Computed values

- monoclinic Y3In5S12 [P2/c]: DFT (r2SCAN) formation enthalpy -1.26 eV/atom
- triclinic KLaSi [P-1]: DFT (r2SCAN) formation enthalpy -0.50 eV/atom
- MgTa [Pmma]: DFT (r2SCAN) formation enthalpy 0.06 eV/atom
- Zr2MoReN4 [Pmn21]: DFT (r2SCAN) formation enthalpy -1.09 eV/atom
- SnSb2Se3S [Pnma]: r²SCAN+rVV10 formation enthalpy -0.30 eV/atom
- orthorhombic CrMoO4 [Cmmm]: r²SCAN+U formation enthalpy -2.16 eV/atom
- hexagonal WRe3C4 [P-6m2]: DFT (r2SCAN) formation enthalpy 0.10 eV/atom
- monoclinic CuBe2P2N5 [C2]: DFT (r2SCAN) formation enthalpy -0.73 eV/atom
- orthorhombic Co3In3P4 [Cmc21]: r²SCAN+rVV10 formation enthalpy -0.22 eV/atom
- monoclinic SrLa3SbSe4 [P21/m]: DFT (r2SCAN) formation enthalpy -2.12 eV/atom
- tetragonal SbSe3 [I4/mmm]: r²SCAN+rVV10 formation enthalpy 0.00 eV/atom
- triclinic Ba3La2Sb4 [P-1]: DFT (r2SCAN) formation enthalpy -1.39 eV/atom
- tetragonal CaFeIrSi2 [I-4m2]: DFT (r2SCAN) formation enthalpy -0.68 eV/atom
- orthorhombic ZrTi2O2 [Cmmm]: DFT (r2SCAN) formation enthalpy -2.32 eV/atom
- orthorhombic CuBi3 [Cmce]: r²SCAN+rVV10 formation enthalpy 0.14 eV/atom
- tetragonal CaPb(AsO4)2 [I-4m2]: DFT (r2SCAN) formation enthalpy -1.63 eV/atom
- cubic ReTeS [F-43m]: r²SCAN+rVV10 formation enthalpy -0.45 eV/atom
- trigonal LaAu2InO4 [P-3]: DFT (r2SCAN) formation enthalpy -1.74 eV/atom
- orthorhombic WGaSi [P222]: DFT (r2SCAN) formation enthalpy -0.12 eV/atom
- triclinic Ag3ScO3 [P-1]: DFT (r2SCAN) formation enthalpy -1.47 eV/atom
- Sr5Sn2Ge [P21/c]: DFT (r2SCAN) formation enthalpy -0.65 eV/atom
- monoclinic LaNb3Ga2B4 [P2/c]: DFT (r2SCAN) formation enthalpy -0.79 eV/atom
- tetragonal TaO2(NO3) [I4/m]: r²SCAN+rVV10 formation enthalpy -1.64 eV/atom
- monoclinic TiRu3O6 [P21/c]: r²SCAN+U formation enthalpy -1.68 eV/atom
- orthorhombic Ni2NbSi [Cmcm]: DFT (r2SCAN) formation enthalpy -0.53 eV/atom
- rhombohedral Be3N2 [R-3m]: DFT (r2SCAN) formation enthalpy -1.04 eV/atom; vs lab value: Be3N2 (α, cubic, Ia-3): formation enthalpy = -140.6 kcal/mol (298 K)
- monoclinic LiAlH4 [P2/m], non-spin-polarized: r²SCAN+rVV10 formation enthalpy -0.20 eV/atom; vs lab value: LiAlH4 (P21/c): formation enthalpy = -116.3 kJ/mol (298.15 K)
- cubic Zr15N16 [Im-3m]: DFT (r2SCAN) formation enthalpy -1.90 eV/atom
- Fe6Be7 [R-3m]: DFT (r2SCAN) formation enthalpy -0.15 eV/atom
- triclinic Rb6As2TeSe3S4 [P-1]: hybrid DFT (HSE06) formation enthalpy -0.92 eV/atom
- orthorhombic SiNF [Pca21]: DFT (r2SCAN) formation enthalpy -2.18 eV/atom
- inverse Heusler Fe2RhGe: DFT (r2SCAN) formation enthalpy -0.22 eV/atom